We ran r2SCAN+rVV10 on the etch step *Hf + *OH + HCl(g) + H2O(g) → *Hf-Cl + H2O(g) + H2O(g) (HCl turning OH into H2O, with H2O as the proton's relay) on hydroxylated monoclinic HfO₂(1̄11) with 2.3 terminal OH, 2.3 bridging OH and 2.3 H₂O per nm² (1.31 nm² surface cell) and found that its zero-point correction to the co-adsorption energy of both molecules before reaction is 0.19 eV and its zero-point correction to the reaction energy (from the separated reactants to the separated products) is 0.03 eV.